We ran r²SCAN+rVV10 shifted to the HSE06 gap on monoclinic C12H17NO4 (C2/c) and found that its static index of refraction (electronic only) is 1.65, its optical dielectric constant is 2.72, its RI at 589 nm is 1.68, its Δn(λ → ∞) is 0.168, its birefringence (λ = 589 nm) is 0.190 and its Abbe value is 32.

We ran r²SCAN+rVV10 shifted to the HSE06 gap on triclinic C7H10ClN3O3S (P-1) and found that its static index of refraction (electronic only) is 1.70, its optical dielectric constant is 2.88, its RI at 589 nm is 1.73, its Δn(λ → ∞) is 0.234, its birefringence (λ = 589 nm) is 0.262 and its Abbe value is 29.

We ran r²SCAN shifted to the HSE06 gap on orthorhombic BeCuRbSe2 (Cmme) and found that its static index of refraction (electronic only) is 2.20, its optical dielectric constant is 4.84, its RI at 589 nm is 2.31, its Δn(λ → ∞) is 0.175, its birefringence (λ = 589 nm) is 0.255 and its Abbe value is 13.

We ran r²SCAN+rVV10 shifted to the HSE06 gap on C14H11ClN2O4S (P21) and found that its static index of refraction (electronic only) is 1.80, its optical dielectric constant is 3.22, its RI at 589 nm is 1.84, its Δn(λ → ∞) is 0.209, its birefringence (λ = 589 nm) is 0.236 and its Abbe value is 23.

When rhombohedral In2LiAsO6 (R3) is calculated with r²SCAN shifted to the HSE06 gap, the static index of refraction (electronic only) is 1.91, the optical dielectric constant is 3.66, the RI at 589 nm is 1.95, the Δn(λ → ∞) is 0.035, the birefringence (λ = 589 nm) is 0.036 and the Abbe value is 36.

When monoclinic BiPb2CsBr8 (P2/m) is calculated with r²SCAN shifted to the HSE06 gap + spin-orbit coupling, the static index of refraction (electronic only) is 2.20, the optical dielectric constant is 4.85, the RI at 589 nm is 2.48, the Δn(λ → ∞) is 0.149, the birefringence (λ = 589 nm) is 0.252 and the threshold energy for direct absorption of 1 per micrometer is 2.35 eV.

When sodalite-type WAl6Sr4O16 (I-43m) is calculated with r²SCAN shifted to the HSE06 gap, the static index of refraction (electronic only) is 1.62, the optical dielectric constant is 2.63, the RI at 589 nm is 1.64, the Abbe value is 51, the threshold energy for direct absorption of 1 per micrometer is 6.14 eV and the theoretical onset–gap separation (E_onset − E_gap) is 0.91 eV.

We ran r²SCAN shifted to the HSE06 gap on monoclinic Ga3LaCaOS6 (P21) and found that its static index of refraction (electronic only) is 2.23, its optical dielectric constant is 4.98, its RI at 589 nm is 2.32, its Δn(λ → ∞) is 0.088, its birefringence (λ = 589 nm) is 0.101 and its Abbe value is 20.